Simulation summary

Crystal & Case & Functional & Remark & Result \\
\hline
neutral aqueous hydrolysis of SiHF$_{2}$–GeH$_{3}$ (a cluster mimicking SiGe) at the Si–Ge bond & associative mechanism in pure water, 3 extra explicit H2O, alternative to the lowest-energy path found & r²SCAN-D4/SMD//B3LYP-D4 & this method missed its lab check; ωB97M-V's barriers for Ge and SiGe are far above those from measured etch rates & overall free-energy barrier ΔG‡ (25 °C, largest climb from the reactants or any earlier minimum) 53.9 kJ mol⁻¹ \\
aqueous cleavage of the Si-F bond of Si(OSiH3)(OH)2-F (a cluster model of fluorinated SiO2) by acid hydrolysis with H3O⁺ & extra explicit waters: 3, etchant: 1 M, mechanism: associative, path: alternative to the lowest found & r²SCAN-D4/SMD//B3LYP-D4 & this method missed its lab check; probably too high, as the hydronium must stay beside the bond & overall free-energy barrier ΔG‡ (25 °C, largest climb from the reactants or any earlier minimum) 93.3 kJ mol⁻¹ \\
Si–O bond hydrolysis of the low-k SiCOH model cluster Si(OSiH$_{3}$)(CH$_{3}$)$_{2}$-OSiH$_{3}$ in liquid water & associative mechanism in pure water, 3 extra explicit H2O, alternative to the lowest-energy path found & ωB97M-V/C-PCM//B3LYP-D4 & this method missed its lab check & overall free-energy barrier ΔG‡ (25 °C, largest climb from the reactants or any earlier minimum) 140.0 kJ mol⁻¹ \\
hydrolytic cleavage of the Si-Si bond of Si(SiH$_{3}$)$_{2}$(OH)-SiH$_{3}$ in liquid water (cluster model for Si) & 2 further explicit waters, in pure water, a second alternative to the lowest path found, direct path with no adduct & ωB97M-V/SMD//B3LYP-D4 & this method missed its lab check & overall free-energy barrier ΔG‡ (25 °C, largest climb from the reactants or any earlier minimum) 120.6 kJ mol⁻¹ \\
the aqueous cleavage of the Si-H bond of Si-H at a corner of a ten-atom cage cut from silicon and capped with H, as on a (111) face (a cluster model of silicon) by F⁻ & 3 further explicit waters, etchant at 1 mol/L, an alternative to the lowest path found, associative path & r²SCAN-D4/SMD//B3LYP-D4 & this method missed its lab check & overall free-energy barrier ΔG‡ (25 °C, largest climb from the reactants or any earlier minimum) 132.2 kJ mol⁻¹ \\
the aqueous cleavage of the Si-Cl bond of SiCl(OH)2-Cl by F⁻ & 3 further explicit waters, etchant at 1 mol/L, associative path & DLPNO-CCSD(T)/CBS//B3LYP-D4 plus ωB97M-V/SMD solvation & this method missed its lab check & overall free-energy barrier ΔG‡ (25 °C, largest climb from the reactants or any earlier minimum) 35.3 kJ mol⁻¹; log10 of the Eyring rate constant per bond (s⁻¹) at 25 °C and 1 M etchant 6.6 \\
the aqueous cleavage of the Si-Ge bond of Si(SiH3)2(OH)-GeH3 (a cluster model of SiGe) by water & 3 further explicit waters, in pure water, direct path with no adduct & r²SCAN-D4/SMD//B3LYP-D4 & this method missed its lab check; ωB97M-V's barriers for Ge and SiGe are far above those from measured etch rates & overall free-energy barrier ΔG‡ (25 °C, largest climb from the reactants or any earlier minimum) 65.7 kJ mol⁻¹; log10 of the per-bond transition state theory rate in s⁻¹ at 25 °C in pure H2O 1.3 \\
breaking of the Si-Sn bond in a cluster model of SiGeSn, SiH$_{3}$-SnH$_{3}$, on reaction with OH⁻ in the aqueous phase & 3 additional explicit H₂O, etchant at 1 mol L⁻¹, associative reaction path & ωB97M-V/SMD//B3LYP-D4 & this method missed its lab check & overall free-energy barrier ΔG‡ (25 °C, largest climb from the reactants or any earlier minimum) 52.7 kJ mol⁻¹; log10 of the Eyring rate constant per bond (s⁻¹) at 25 °C and 1 M etchant 3.6; log10 of the bimolecular Eyring rate constant per bond (L mol⁻¹ s⁻¹, 25 °C, dilute limit) 3.6 \\